DFT results

Formula  Space group  System  Method  Result  lab value
MnAl12  Im-3  Sn substituting for Al, 1 in 24  DFT (r2SCAN)  D(E) averaged from about 0.4 eV below to about 0.4 eV above EF 0.284 states/eV per atom  -
Co₂AuSn₄ (0001)  #166  slab thickness = 9.0 Å  DFT (r2SCAN)  D(E) averaged from about 0.2 eV below to about 0.2 eV above EF 0.493 states/eV per atom  -
TiAl₃  #139  aluminum-site indium (In_Al) (site 3 of 5), with 8.33% indium  hybrid DFT (HSE06)  D(E) averaged from about 0.4 eV below to about 0.4 eV above EF 0.292 states/eV per atom  -
WCo4Al  P-3m1  -  EAM (force field)  lowest zone-center optical phonon frequency (negative if imaginary) 32.24 cm^-1  -
alpha-PbO2-type SnO2  Pbcn  (110) surface, 11.0 Å film  DFT (LDA)  ionization potential (IP) 7.50 eV  SnO2 (P42/mnm): ionisation energy 8.6 eV
Mo₂Ru₃Si₃Ge₂  #10  neutral germanium monovacancy (V_Ge), 30-atom supercell, referenced to the pure elements  PET-MAD-S 1.6 (machine-learned potential)  formation energy 1.62 eV  -
YAuCuSi₂  -  (100) slab, ca. 10 Å thick, outermost gold exchanged for silver  DFT (r2SCAN)  D(E) averaged from about 0.2 eV below to about 0.2 eV above EF 0.339 states/eV per atom  -
PtCuO2  R-3m  -  optPBE-vdW  computed bandgap 0.00 eV  -